Computed values

amorphous Sn52Ga24Zn24 oxide
functional: r²SCAN+rVV10
remark: a learned potential made the glass
k_min(300 K) in the Cahill-Pohl model: 1.0 W m-1 K-1
high-T Cahill-Watson-Pohl minimum thermal conductivity: 1.1 W m-1 K-1
speed of sound (longitudinal): 5.37 km s⁻¹
transverse sound velocity: 2.75 km s⁻¹

Ag5Te25Se70 glass
functional: r²SCAN+rVV10
remark: a learned potential made the glass; its conductivities tend to be high
k_min(300 K) in the Cahill-Pohl model: 0.25 W m-1 K-1
high-T Cahill-Watson-Pohl minimum thermal conductivity: 0.25 W m-1 K-1
speed of sound (longitudinal): 2.17 km s⁻¹
transverse sound velocity: 1.14 km s⁻¹

Si53C47 glass (mass density 2.259 g cm⁻³)
functional: r²SCAN+rVV10
remark: a learned potential made the glass
k_min(300 K) in the Cahill-Pohl model: 1.4 W m-1 K-1
high-T Cahill-Watson-Pohl minimum thermal conductivity: 1.8 W m-1 K-1
speed of sound (longitudinal): 8.76 km s⁻¹
transverse sound velocity: 5.65 km s⁻¹

amorphous Si50Ba33Ti17 oxide
functional: r²SCAN+rVV10
remark: a learned potential made the glass
k_min(300 K) in the Cahill-Pohl model: 0.77 W m-1 K-1
high-T Cahill-Watson-Pohl minimum thermal conductivity: 0.84 W m-1 K-1
speed of sound (longitudinal): 4.47 km s⁻¹
transverse sound velocity: 2.38 km s⁻¹

41.8In2O3-42.6HfO2-15.6SnO2 glass (mol%)
functional: r²SCAN+rVV10
remark: a learned potential made the glass
k_min(300 K) in the Cahill-Pohl model: 0.87 W m-1 K-1
high-T Cahill-Watson-Pohl minimum thermal conductivity: 0.96 W m-1 K-1
speed of sound (longitudinal): 4.74 km s⁻¹
transverse sound velocity: 2.39 km s⁻¹

amorphous Si73Al15Sr12 oxide
functional: r²SCAN+rVV10
remark: a learned potential made the glass
k_min(300 K) in the Cahill-Pohl model: 1.0 W m-1 K-1
high-T Cahill-Watson-Pohl minimum thermal conductivity: 1.2 W m-1 K-1
speed of sound (longitudinal): 5.57 km s⁻¹
transverse sound velocity: 3.35 km s⁻¹

amorphous Sn58Ga30W12 oxide
functional: r²SCAN+rVV10
remark: a learned potential made the glass
k_min(300 K) in the Cahill-Pohl model: 0.94 W m-1 K-1
high-T Cahill-Watson-Pohl minimum thermal conductivity: 1.0 W m-1 K-1
speed of sound (longitudinal): 4.93 km s⁻¹
transverse sound velocity: 2.62 km s⁻¹

61.9Nb2O5-17.1La2O3-11.4Bi2O3-9.5SiO2 glass (mol%)
functional: r²SCAN+rVV10
remark: a learned potential made the glass
k_min(300 K) in the Cahill-Pohl model: 0.75 W m-1 K-1
high-T Cahill-Watson-Pohl minimum thermal conductivity: 0.80 W m-1 K-1
speed of sound (longitudinal): 4.10 km s⁻¹
transverse sound velocity: 2.24 km s⁻¹

53SiO2-31MgO-16SrO glass (mol%)
functional: r²SCAN+rVV10
remark: a learned potential made the glass
k_min(300 K) in the Cahill-Pohl model: 1.0 W m-1 K-1
high-T Cahill-Watson-Pohl minimum thermal conductivity: 1.2 W m-1 K-1
speed of sound (longitudinal): 5.76 km s⁻¹
transverse sound velocity: 3.17 km s⁻¹

34.2In2O3·65.8ZnO glass
functional: r²SCAN+rVV10
remark: a learned potential made the glass
k_min(300 K) in the Cahill-Pohl model: 0.88 W m-1 K-1
high-T Cahill-Watson-Pohl minimum thermal conductivity: 0.98 W m-1 K-1
speed of sound (longitudinal): 4.91 km s⁻¹
transverse sound velocity: 2.43 km s⁻¹

Si40N35H25 glass (mass density 2.564 g cm⁻³)
functional: r²SCAN+rVV10
remark: a learned potential made the glass
k_min(300 K) in the Cahill-Pohl model: 1.5 W m-1 K-1
high-T Cahill-Watson-Pohl minimum thermal conductivity: 2.2 W m-1 K-1
speed of sound (longitudinal): 8.76 km s⁻¹
transverse sound velocity: 4.98 km s⁻¹

77TiO2·23HfO2 glass
functional: r²SCAN+rVV10
remark: a learned potential made the glass
k_min(300 K) in the Cahill-Pohl model: 1.1 W m-1 K-1
high-T Cahill-Watson-Pohl minimum thermal conductivity: 1.3 W m-1 K-1
speed of sound (longitudinal): 5.71 km s⁻¹
transverse sound velocity: 3.07 km s⁻¹

47.1Bi2O3-52.9BaO glass (mol%)
functional: r²SCAN+rVV10
remark: a learned potential made the glass
k_min(300 K) in the Cahill-Pohl model: 0.39 W m-1 K-1
high-T Cahill-Watson-Pohl minimum thermal conductivity: 0.40 W m-1 K-1
speed of sound (longitudinal): 2.59 km s⁻¹
transverse sound velocity: 1.40 km s⁻¹

71.8HfO2-14.7La2O3-13.5Al2O3 glass (mol%)
functional: r²SCAN+rVV10
remark: a learned potential made the glass
k_min(300 K) in the Cahill-Pohl model: 0.90 W m-1 K-1
high-T Cahill-Watson-Pohl minimum thermal conductivity: 1.0 W m-1 K-1
speed of sound (longitudinal): 4.84 km s⁻¹
transverse sound velocity: 2.55 km s⁻¹

71TiO2·29ZrO2 glass
functional: r²SCAN+rVV10
remark: a learned potential made the glass
k_min(300 K) in the Cahill-Pohl model: 1.2 W m-1 K-1
high-T Cahill-Watson-Pohl minimum thermal conductivity: 1.4 W m-1 K-1
speed of sound (longitudinal): 6.46 km s⁻¹
transverse sound velocity: 3.34 km s⁻¹

Si10C90 glass (mass density 3.235 g cm⁻³)
functional: r²SCAN+rVV10
remark: a learned potential made the glass
k_min(300 K) in the Cahill-Pohl model: 1.9 W m-1 K-1
high-T Cahill-Watson-Pohl minimum thermal conductivity: 4.9 W m-1 K-1
speed of sound (longitudinal): 14.4 km s⁻¹
transverse sound velocity: 9.00 km s⁻¹